First-principles data

- HfC (Fm-3m), dissolved Al, rich limits set by the pure elements or spontaneous vacancies, ignoring other compounds: optB86b-vdW on r2SCAN geometries (remark: the same calculation in r2SCAN missed its lab check) equilibrium activation energy of diffusion by C vacancies, from its most stable site (Hf-rich) 3.07 eV, equilibrium activation energy of diffusion by C vacancies, from its most stable site (C-rich) 7.32 eV
- MoC (P-6m2, No. 187), Zn dissolved, chemical-potential range limited by precipitation of the pure elements or by vacancies forming spontaneously, without other compounds as competing phases: PBEsol on r2SCAN geometries (remark: the same calculation in r2SCAN missed its lab check) equilibrium activation energy of diffusion by C vacancies, from its most stable site (Mo-rich) 4.29 eV, equilibrium activation energy of diffusion by C vacancies, from its most stable site (C-rich) 5.64 eV